Computed values

Within r2SCAN with semicore states, a Ga atom (bonded to 4 O at 1.81 to 1.90 Å) in non-crystalline InGaZnO4 formed by cooling at 270 kelvin per picosecond (defect-free, quenched sample 6) (remark: such values missed their lab check; a learned potential made the glass) is found to have a nuclear quadrupole coupling constant C_Q of ⁷¹Ga of -13.5 MHz.